formula	system	theory	remark	ΔE_rxn for the ligand-uptake step [eV]
(111) surface of SrF₂	reaction Sr* + F* + SiI4(g) → SrI* + SiFI3(g) at a top Sr atom (originally bonded to 7 F), 1.29 nm² supercell	ωB97M-V//r2SCAN+rVV10	not checked against measurements	-0.87
(111) surface of CdF₂	reaction CdI* + F* + SiI4(g) → CdI2* + SiFI3(g) at a top Cd atom (originally bonded to 7 F), 1.50 nm² supercell	ωB97M-V//r2SCAN+rVV10	not checked against measurements; a state may be metastable	-1.63
β-ZrF₄(100) + 1 ZrF₄ unit	reaction Zr(CH3COO)* + F* + CH3COOH(g) → Zr(CH3COO)2* + HF(g) at the added Zr atom (originally bonded to 6 F), 1.54 nm² supercell	RPBE//r2SCAN+rVV10	not checked against measurements	0.15
α-AlF3(01-12) with one added AlF3 unit	reaction Al* + THF(g) → Al(THF)* at the added Al atom (originally bonded to 5 F), 1.92 nm² cell	RPBE//r2SCAN+rVV10	not checked against measurements; a state may be metastable	-0.28
fluorinated α-Al₂O₃(0001) with 10.2 F/nm²	reaction Al(NH2)2* + F* + NH3(g) → Al(NH2)3* + HF(g) at a top Al atom (originally bonded to 3 F and 3 O), 1.37 nm² supercell with the surface rebuilt	HSE06-D3(BJ)//r2SCAN+rVV10	not checked against measurements; the surface has many rebuilt forms, and lower ones may exist	0.77
F-terminated m-HfO₂(1̄11) (18.3 F nm⁻²)	reaction HfCl2* + F* + SiCl4(g) → HfCl3* + SiFCl3(g) at a top Hf atom (originally bonded to 6 F; already out on the surface, 6.3 Å from its lattice site), 1.31 nm² supercell with the surface rebuilt	r2SCAN+rVV10	not checked against measurements; the surface has many rebuilt forms, and lower ones may exist; the surface is metastable, as it has a lower form	-0.28
GaF3(01-12) at its sixfold site	reaction Ga(NMe2)* + F* + Ga(NMe2)3(g) → Ga(NMe2)2* + GaF(NMe2)2(g) at a top Ga atom (originally bonded to 6 F), 2.01 nm² cell	ωB97M-V//r2SCAN+rVV10	not checked against measurements; a state may be metastable	-0.35
bare (111) facet of bixbyite-structured Y₂O₃	reaction YCl3* + NH3(g) → YCl3(NH3)* at a top Y atom (originally bonded to 5 O), 1.94 nm² supercell	HSE06-D3(BJ)//r2SCAN+rVV10	not checked against measurements; a state may be metastable	-0.27
(001) surface of SnF₄	reaction Sn(OH)2* + F* + H2O(g) → Sn(OH)3* + HF(g) at a top Sn atom (originally bonded to 6 F), 1.65 nm² supercell	rev-vdW-DF2//r2SCAN+rVV10	not checked against measurements	-0.13
(101̄0) surface of LaCl₃	reaction La* + SMe2(g) → La(SMe2)* at a top La atom (originally bonded to 8 Cl), 1.96 nm² supercell	ωB97M-V//r2SCAN+rVV10	not checked against measurements	-1.07
MgO (100) surface, no adsorbates	reaction Mg(dmae)* + Hdmae(g) → Mg(dmae)2* + H* (on O) (dmae = 2-dimethylaminoethoxide) at a top Mg atom (originally bonded to 5 O), 1.41 nm² supercell	r2SCAN+rVV10	not checked against measurements; a state may be metastable; crowded by its periodic images	-1.14
PbF₂ (β polymorph), (111) surface	reaction Pb* + F* + HBr(g) → PbBr* + HF(g) at a top Pb atom (originally bonded to 7 F), 1.35 nm² supercell	ωB97M-V//r2SCAN+rVV10	not checked against measurements; may include a rearrangement of the surface	-0.62
HfF4(100)	reaction Hf* + F* + NH3(g) → Hf(NH2)* + HF(g) at a top Hf atom (originally bonded to 6 F), 1.52 nm² cell	RPBE//r2SCAN+rVV10	not checked against measurements	0.85
ZrF₄ (β polymorph), (100) surface	reaction Zr(tfac)2* + F* + Htfac(g) → Zr(tfac)3* + HF(g) (tfac = trifluoroacetylacetonate) at a top Zr atom (originally bonded to 6 F), 1.54 nm² supercell	RPBE//r2SCAN+rVV10	not checked against measurements; a state may be metastable; crowded by its periodic images	2.25
(110) surface of NiF₂	reaction NiBr* + F* + HBr(g) → NiBr2* + HF(g) at a top Ni atom (originally bonded to 5 F), 1.20 nm² supercell	r2SCAN+rVV10	not checked against measurements; a state may be metastable	-0.53
fivefold site on the (011̄2) surface of CrF₃	reaction Cr* + F* + CH4(g) → Cr(CH3)* + HF(g) at a top Cr atom (originally bonded to 5 F), 1.27 nm² supercell	rev-vdW-DF2//r2SCAN+rVV10	not checked against measurements; its electronic state is in doubt	1.83